First-principles data

Compound, Space group, Method, ΔEf [eV atom⁻¹]
RhNiAl2, Fm-3m, r²SCAN, -0.86